Calculated properties

We ran r2SCAN+rVV10 on a (21-1)-oriented surface of monoclinic nitrogen tetroxide and found that its surface energy is 0.1 J/m2.

When Al2GeS (space group I-42d) is calculated with r²SCAN, the lattice thermal conductivity along a at 300 K by the Boltzmann equation in r2SCAN is 16.35 W/(m K), the lattice thermal conductivity along b at 300 K by the Boltzmann equation in r2SCAN is 16.35 W/(m K), the lattice thermal conductivity along c at 300 K by the Boltzmann equation in r2SCAN is 17.40 W/(m K), the free path beyond which half of the heat is carried at 300 K by the Boltzmann equation in r2SCAN is 146.9 nm, the mean lattice thermal conductivity with one isotope of each element at 300 K by the Boltzmann equation in r2SCAN is 17.46 W/(m K) and the share of the heat-carrying phonons' scattering that is by four-phonon collisions at 300 K by the Boltzmann equation in r2SCAN is 6.9 %.

When BeGaInSe4 (space group I-4) is calculated with r2SCAN+rVV10, the largest acousto-optic figure of merit for longitudinal sound is 17.73 10⁻¹⁵ s³/kg, the largest Brillouin figure n⁷p²/ρv is 539 10⁻⁹ m² s/kg, the change of the mean refractive index with pressure is 12.76 10⁻³ per GPa and the largest stress-optic coefficient is 22.81 per TPa.

We ran isotropic Eliashberg theory in r2SCAN on Hf2N2Ti (space group R-3m) and found that its superconducting temperature by isotropic Eliashberg theory is 0.0 K.

We ran r²SCAN on the (10-2) surface of CsTe4 (space group P21/c) and found that its surface energy is 0.1 J/m2.

When LuN2Ta (space group P6_3/mmc) is calculated with r²SCAN, the bulk modulus is 276 GPa.

We ran HSE on CdO3Zn2 (space group Cc) and found that its net moment is 0.0 μB/atom.

We ran r2SCAN's bands fitted to HSE06's (with spin-orbit coupling) on Cd3SeTe2 (space group Cc) and found that its band gap of the bands used, in HSE06 with spin-orbit coupling is 1.23 eV.